Simulation summary

According to r2SCAN, the (30-2) surface of La4IrO7 (space group C2/m) (ending in 2 O (out of La2IrO7) over La, La2IrO5 (out of La2IrO7) and La) has a surface energy of 1.07 J/m².